## monoclinic Al<sub>6</sub>AsSb<sub>5</sub> in Cm, #8, neutral vacancy on the aluminum sublattice (VAl) (site 1 of 6), 48-atom supercell
HSE06 hybrid DFT results
calculated maximum gap around the Fermi energy: 1.034 eV
calculated energy of the lowest unoccupied state relative to the highest occupied state: 0.000 eV

## tetragonal InZn<sub>2</sub>AgS<sub>4</sub> in I-42m, #121
CAM-B3LYP+SOC results
calculated maximum gap around the Fermi energy: 4.844 eV
calculated energy of the lowest unoccupied state relative to the highest occupied state: 4.844 eV
experimental value: Ag0.5In0.5ZnS2 (alloy): optical gap = 1.95 eV (solid solution of ZnS and AgInS2)